hydroxylated wurtzite ZnO(0001), with 5.6 bridging OH per nm², surface Zn atom (bonded to 3 O, and to I of the adsorbate; 1.4 Å below the adsorbate-free surface's top heavy atom) beside the adsorbed product of the step O-H* + SnI4 → O-SnI3* + HI, coverage 0.92 per nm²
functional: r2SCAN+rVV10
remark: the slab has an unscreened polarization field; the product may have lower forms
minimum Zn–O bond length: 1.94 Å
maximum bond distance r_max(Zn–O): 1.95 Å
Zn–I bond length to the adsorbate: 2.72 Å

a single Co adatom at an A step (with a square microfacet) of Pd(111)
functional: transition-state theory on PBEsol
remark: the same calculation in r2SCAN+rVV10 missed its lab check on barriers; the adatom is metastable, as it's lower once it enters or rearranges the surface; the prefactor is assumed, and may be tenfold off; only a scale, as the barrier is under 3 kT
per-path rate constant for interlayer exchange down the step at 400 °C: 2.1e+11 s⁻¹